Crystal, Space group, System, Theory, Energy difference ΔE with respect to the P1 arrangement having 40% dissimilar-atom pairs [meV per atom]
RuCo3NiAg3, P1, P1 order with 43% unlike pairs, MACE-MPA-0 (machine-learned potential), -1.640